crystal & space group & system & theory & Br LVM energy (lowest of 3 modes, fixed host) [meV] & intermediate ħω of the three localized Br modes in a rigid host lattice [meV] & highest of the three localised-mode energies of bromine (frozen host) [meV] \\
\hline
RuSi & Pm-3m & interstitial Br, another low site, Br takes a site of Si and pushes that atom out, Br next to 8 Ru and 7 Si, host Si displaced off the lattice sites, 0.13 Å from the nearest ideal Si site & DFT-r2SCAN & 20 & 21 & 23 \\